DFT results

r2SCAN predicts that VPd6Tl (space group P4/mmm) has a magnetic moment of 0.00 μB per atom.
r2SCAN predicts that monoclinic Na2CuF4 (space group P21/c, monoclinic) has a magnetic moment of 0.00 μB per atom.
r2SCAN gives orthorhombic Gd2Ru3Ge5 (space group Ibam, orthorhombic) a magnetic moment of 0.00 μB per atom.
r2SCAN gives tetragonal Y2Ni4Ga3Ge (space group P-4m2, tetragonal) a magnetic moment of 0.07 μB per atom.